crystal & symmetry & system & functional & result \\
\hline
Ca6La3AlGa2N3 & C2/m & - & GGA-PBEsol & density of states within about 0.4 eV of the Fermi level 0.799 states/eV per atom; energy of mixing from Ca2LaAlN and Ca2LaGaN in the P4/mmm structure 0.345 meV/atom \\
Sc$_2$NiZn$_3$ & R$\bar{3}$m & neutral point defect Sc$_\text{Zn}$, 24-site supercell & TM & density of states within about 0.4 eV of the Fermi level 0.809 states/eV per atom \\
rhombohedral elemental antimony & - & point defect Au$_\text{Sb}$, Au doping level: 3.12% & r2SCAN+SOC & density of states within about 0.4 eV of the Fermi level 0.276 states/eV per atom \\
sudovikovite (platinum(IV) selenide) & - & point defect B$_\text{Pt}$, 1 in every 9 substituted & HSE & density of states within about 0.4 eV of the Fermi level 0.155 states/eV per atom \\
La3Al2 & P4/mbm & Zr substituting for La (6-fold site), 1 in 18 & r²SCAN & density of states within about 0.4 eV of the Fermi level 1.111 states/eV per atom \\
La$_2$Au$_3$Zn$_6$ & P31m & neutral point defect Va$_\text{Zn}$ (8-fold site), 33-site supercell & BEEF-vdW & density of states within about 0.4 eV of the Fermi level 0.627 states/eV per atom \\
MoRh2Co & I4/mmm & neutral Rh vacancy, 32-atom cell & r²SCAN & density of states within about 0.4 eV of the Fermi level 0.725 states/eV per atom; spin polarisation near the Fermi level -18.14 %; net spin moment of the cell 16.01 μB; largest spin moment on one atom 1.938 μB \\
La2PTe & R-3m & Se substituting for Te, 1 in 7 & r2SCAN+SOC & density of states within about 0.4 eV of the Fermi level 0.414 states/eV per atom \\
Sc4GaC2Bi & P-6m2 & - & GGA-PBEsol & density of states within about 0.4 eV of the Fermi level 0.433 states/eV per atom \\
LaAl4 & I4/mmm & - & r²SCAN & density of states within about 0.4 eV of the Fermi level 0.463 states/eV per atom \\
Be17Ta2 & R-3m & neutral Be vacancy (10-fold site), 38-atom cell & rev-vdW-DF2 & density of states within about 0.4 eV of the Fermi level 0.194 states/eV per atom \\
MoAl$_5$ & R$\bar{3}$c & vanadium-for-Mo substitution, 1 in every 8 substituted & GGA-PBEsol & density of states within about 0.4 eV of the Fermi level 0.251 states/eV per atom \\